First-principles data

crystal	case	functional	remark	ΔE‡ from the separately adsorbed reactants [eV]
reaction Mo(CH2CHCH2)Cp(CO)2* + H* → Mo(CH2CHCH2)(CO)2* + CpH* on Mo(110)	-	rev-vdW-DF2	this method missed its lab check; only an estimate, as no saddle converged	2.89
surface reaction NH3* + O* → NH2* + OH* on the Al-terminated RuAl(100) surface	-	r2SCAN+rVV10//rev-vdW-DF2	the same calculation in rev-vdW-DF2 missed its lab check; a lower minimum lies just before the saddle; the top lies below the separated reactants or products	-0.24
step in which adsorbed CH2C(C)CH and adsorbed O react to give adsorbed CH2C(C)C and adsorbed OH on Ru(10-15)	-	rev-vdW-DF2	this method missed its lab check	1.54
the reaction Ir(CH2CHCH2)2* + O* → Ir(CH2CHCH2)(CH2CHCH)* + OH* on Ir(111)	-	optB88-vdW//rev-vdW-DF2	the same calculation in rev-vdW-DF2 missed its lab check; the barrier may be far too high, as the path may not begin at the reactant's lowest pose	1.34
Si2H6_ads + Cl_ads → SiH3SiH2_ads + HCl_ads over PtSi(011) with Si termination (cell axes b < a < c)	-	r2SCAN+rVV10//rev-vdW-DF2	the same calculation in rev-vdW-DF2 missed its lab check; only an estimate, as no saddle converged	0.70
the reaction CH3CH* + O* → CH2CH* + OH* on Rh(111)	-	RPBE//rev-vdW-DF2	-	1.52
the reaction MoCl5* + H* → MoCl4* + HCl* on Si-terminated tetragonal MoSi2(112)	-	rev-vdW-DF2	this method missed its lab check; only an estimate, as no saddle converged	1.89
the reaction CH3N(CH3)CH2C(CH2)O* + O* → CH3N(CH3)CHC(CH2)O* + OH* on Cu(111)	-	r2SCAN+rVV10//rev-vdW-DF2	the same calculation in rev-vdW-DF2 missed its lab check	0.88
step in which adsorbed N(CH3)3 and adsorbed O react to give adsorbed CH3N(CH2)CH3 and adsorbed OH on W(110)	-	rev-vdW-DF2	this method missed its lab check	1.40
conversion of adsorbed Ti(N(CH3)2)2Cl2 and AlH2 species into adsorbed Ti(N(CH3)2)2Cl and AlH2Cl species on Al3Ti(110) with Al termination	-	rev-vdW-DF2	this method missed its lab check	0.52
step in which adsorbed CHCHC(CHC)CHC and adsorbed O react to give adsorbed CCHC(CHC)CHC and adsorbed OH on Co(0001)	-	RPBE//rev-vdW-DF2	-	1.28
reaction Ir(acac)2* + H* → Ir(acac)* + Hacac* on Al/Ir-terminated IrAl(110)	Hacac: acetylacetone (enol), acac: acetylacetonate	optB88-vdW//rev-vdW-DF2	the same calculation in rev-vdW-DF2 missed its lab check; the barrier may be far too high, as the path may not begin at the reactant's lowest pose; DFT didn't follow the whole path	2.32
reaction H2* + Cl* → HCl* + H* on Si-terminated ZrSi2(021) (axes c < a < b)	-	r2SCAN+rVV10//rev-vdW-DF2	the same calculation in rev-vdW-DF2 missed its lab check	1.40